HISS predicts that Sn2Ag2Ba in I4/mmm has a computed bandgap energy of 0.00 eV.
AM05 gives CuTi3N in P6_3/mmc a computed bandgap energy of 0.00 eV.